{"formula": "YSc3In3N7", "sg": "No. 8", "case": "tin replacing indium (site 2 of 3), 1 in 9", "xc": "r²SCAN", "lattice parameter a [Å]": 14.33, "b lattice parameter [Å]": 3.282, "length of lattice vector c [Å]": 7.966, "mean dopant–neighbour distance over the 6 closest atoms [Å]": 2.262, "atomic volume change ΔΩ/Ω_0 [%]": -0.188}
{"formula": "Ce2TeSeCl2", "sg": "No. 99", "xc": "PBEsol", "theoretical density [g/cm^3]": 6.218, "mean distance to the closest neighbouring atom [Å]": 2.981, "mean Te–neighbor distance (13 nearest neighbors) [Å]": 3.490, "mean Se–neighbor distance (13 nearest neighbors) [Å]": 3.480}
{"formula": "Ca3Au4Zn2In2", "sg": "No. 164", "case": "neutral zinc interstitial, 33-atom cell, from the pure elements", "xc": "r2SCAN+SOC", "remark": "doubtful: it includes the strain energy of another functional's geometry", "E_f [eV]": 0.23}
{"formula": "LuAu4", "sg": "No. 87", "xc": "PET-MAD-S 1.6 (machine-learned potential)", "ΔE_f [eV/atom]": -0.60}